Computed values

[SevenNet-l3i5 (machine-learned potential)] Al3N2As in P3m1, trigonal, on the lattice of Al3N2P (remark: without LO-TO splitting): highest optical phonon frequency at Γ = 735 cm^-1
[rVV10] Zr3SSe3Te2 in P3m1, trigonal (remark: without LO-TO splitting): highest optical phonon frequency at Γ = 282 cm^-1
[hybrid DFT (HSE06)] Ir2NiAgAl4 in Cmmm, orthorhombic (remark: without LO-TO splitting): highest optical phonon frequency at Γ = 407 cm^-1
[GAM] CuGa3As2Te2 in P-4m2 (remark: without LO-TO splitting): highest optical phonon frequency at Γ = 235 cm^-1
[DFT (PBEsol)] Sc3NiCu2 in Cmmm, orthorhombic, -1.5% biaxial strain in the (001) plane (remark: without LO-TO splitting): highest optical phonon frequency at Γ = 249 cm^-1
[MACE-MPA-0 (machine-learned potential)] SrBO3 in P1 (remark: without LO-TO splitting): highest optical phonon frequency at Γ = 1384 cm^-1
[DFT (PBEsol)] AuIn2Cu2Sb in R-3m (remark: without LO-TO splitting): highest optical phonon frequency at Γ = 152 cm^-1
[DFT (PBEsol)] InAl3P4 in Amm2, orthorhombic (remark: without LO-TO splitting): highest optical phonon frequency at Γ = 431 cm^-1
[DFT (PBEsol)] CaNi3ZnAl in P2/m, monoclinic (remark: without LO-TO splitting): highest optical phonon frequency at Γ = 370 cm^-1
[MACE-MPA-0 (machine-learned potential)] Zr2Nb2CB3 in Cmmm, orthorhombic (remark: without LO-TO splitting): highest optical phonon frequency at Γ = 633 cm^-1
[r2SCAN+D3(BJ)] Bi4As2Se3 in P-3m1, trigonal, -2% uniaxial strain along [1-100] (remark: without LO-TO splitting): highest optical phonon frequency at Γ = 183 cm^-1
[PET-OMAD-S+D3(BJ) (machine-learned potential)] chalcopyrite AgGaTe2, +2.4% shear strain between [100] and [001] (remark: without LO-TO splitting): highest optical phonon frequency at Γ = 212 cm^-1